ordered Sn0.25Ge0.75Se0.25Te0.75 (Pm) / rVV10 / orientationally averaged effective hole mass (harmonic average): 0.267 m0 / polycrystalline shear modulus in the Voigt-Reuss-Hill approximation: 12.00 GPa / VRH Young's modulus: 30.87 GPa / VRH Poisson's ratio: 0.286
ordered Cs0.5Rb0.5NaTiO3 (Amm2) / WC / computed minimum direct energy gap: 3.548 eV
Yb2BiTe (R-3m) / HSE / average volume per atom: 33.2 Å³ per atom
SnPtS3Te (P3m1) / DFT-LDA (remark: doubtful: it relaxed to a cell whose proportions differ from the given one's by over 8%) / electronic DOS in a window of about ±0.2 eV centered on the Fermi energy: 0.199 states/eV per atom
ordered SnSe0.5Te0.5 (Pmmn) / r²SCAN / electronic DOS in a window of about ±0.2 eV centered on the Fermi energy: 0.127 states/eV per atom
CaGa2SiP4 (I-42m) / OFR2 / orientationally averaged effective hole mass (harmonic average): 0.501 m0
ZrTaV2Ge2 (zirconium tantalum vanadium germanide) (P4mm) / BLYP / electronic DOS in a window of about ±0.4 eV centered on the Fermi energy: 0.502 states/eV per atom
Li2Ga2SSe3 (C2) / HSE / computed energy gap: 3.40 eV